Computed values

- Ta9VGe6 (Amm2), neutral Ta vacancy (next to 5 Ge, 8 Ta and 2 V), 32-atom cell, from the pure elements: HSE06 (remark: doubtful: it includes the strain energy of another functional's geometry) energy of formation 2.23 eV
- OZr2 (P-31m), neutral O vacancy (site 2 of 2), 27-atom simulation cell, Zr-rich chemical potentials: r2SCAN+SOC energy of formation -0.18 eV
- VRuIr6 (P4/mmm), neutral V-on-Ru antisite, 32-atom cell, from the pure elements: PET-MAD-S 1.6 (machine-learned potential) energy of formation -2.05 eV
- NSi3Zr5 (P-31m), neutral N vacancy, 54-atom cell, μi = μi(pure element): HSE06 (remark: doubtful: it includes the strain energy of another functional's geometry) energy of formation 3.02 eV
- Ga7P2As3Sb2 (P1), neutral Sb vacancy (site 1 of 2), 28-atom cell, from the pure elements: LDA (remark: doubtful: it includes the strain energy of another functional's geometry) energy of formation 2.93 eV
- Co3Mn5 (Cmmm), neutral Co vacancy (next to 4 Co and 8 Mn), 32-atom simulation cell, Co-rich chemical potentials: MACE-MPA-0 (machine-learned potential) energy of formation 1.70 eV
- Cd4S6SeZn3 (R3m), neutral S vacancy (site 6 of 6), 42-atom cell, μi = μi(pure element): HSE06 energy of formation 2.93 eV
- BaBr2H4O2 (C2/c), neutral H vacancy (site 2 of 2), 36-atom cell, μi = μi(pure element): r²SCAN energy of formation 2.68 eV